Simulation summary

Within RPBE//rev-vdW-DF2, *SiClF2 → *SiF2 + *Cl on Mo3Si(110) (Si-terminated) is found to have an activation barrier from the adsorbed reactant of 0.39 eV.
Within optB88-vdW//rev-vdW-DF2, the dissociation of adsorbed Rh(CH3C(O)CHC(CH2)O)(acac) into Rh(acac)* and CH3C(O)CHC(CH2)O* on Rh(111) (acac: acetylacetonate) (remark: the same calculation in rev-vdW-DF2 missed its lab check; DFT didn't follow the whole path) is found to have an activation barrier from the adsorbed reactant of 1.26 eV.
Within rev-vdW-DF2, the reaction HF* → F* + H* on Co(0001) (remark: this method missed its lab check) is found to have an activation barrier from the adsorbed reactant of 0.47 eV and an energy of the transition state relative to the gas-phase reactant of 0.30 eV.
Within r2SCAN+rVV10//rev-vdW-DF2, the reaction CH2C(CH)N* → CHC(CH)N* + H* on Mo(111) (remark: the same calculation in rev-vdW-DF2 missed its lab check) is found to have an activation barrier from the adsorbed reactant of 0.92 eV.
the surface reaction CH2CHCH2O_ads → CH2CHCHO_ads + H_ads on single-crystal Ru(0001) was studied in r2SCAN+rVV10//rev-vdW-DF2 (remark: the same calculation in rev-vdW-DF2 missed its lab check), where its activation barrier from the adsorbed reactant equals 0.49 eV.
Within rev-vdW-DF2, *AlCl3F → *AlCl2F + *Cl on Al3Ta(110) (Al-terminated) (remark: this method missed its lab check) is found to have an activation barrier from the adsorbed reactant of 0.02 eV.
Within rev-vdW-DF2, the ligand-loss step on Al/Sc-terminated Al3Sc(111) (Sc(CH3CH(CH2)CH3)Cl2* → ScCl2* + CH3CH(CH2)CH3*) (remark: this method missed its lab check; an earlier saddle may be higher) is found to have an activation barrier from the adsorbed reactant of 0.19 eV.
Within RPBE//rev-vdW-DF2, the Rh(CH2CHCH2)2(CH2CHCH)* → Rh(CH2CHCH2)2* + CH2CHCH* step on Si-terminated RhSi(011), MnP prototype, with b < a < c (remark: the saddle has no imaginary mode on a rigid slab; the barrier may be too low, as DFT didn't follow the whole path) is found to have an activation barrier from the adsorbed reactant of 0.43 eV.
*SiH3I → *SiH3 + *I on TaSi2(10-12) (Si-terminated) was studied in rev-vdW-DF2 (remark: this method missed its lab check; it probably has a faster way to split; the saddle is mainly another motion than the bond's breaking), where its activation barrier from the adsorbed reactant equals 0.13 eV and its energy of the transition state relative to the gas-phase reactant equals -0.29 eV.
SiH3OCH(CH3)2* dissociation into SiH2OCH(CH3)2* and H* on the Si-terminated C49-TiSi2(021) surface (a < c < b) was studied in r2SCAN+rVV10//rev-vdW-DF2 (remark: the same calculation in rev-vdW-DF2 missed its lab check; the barrier may be too low, as DFT didn't follow the whole path), where its activation barrier from the adsorbed reactant equals 0.17 eV and its energy of the transition state relative to the gas-phase reactant equals -0.45 eV.
Within rev-vdW-DF2, COH_ad → CO_ad + H_ad on Al-terminated γ-TiAl (110) (remark: this method missed its lab check) is found to have an activation barrier from the adsorbed reactant of 0.70 eV.
Within r2SCAN+rVV10//rev-vdW-DF2, the surface reaction Pt(CH3)2(CO)2(a) → Pt(CH3)(CO)2(a) + CH3(a) over Si-terminated PtSi(011) (axes b < a < c) (remark: the same calculation in rev-vdW-DF2 missed its lab check; it probably has a faster way to split) is found to have an activation barrier from the adsorbed reactant of 0.26 eV and an energy of the transition state relative to the gas-phase reactant of -1.38 eV.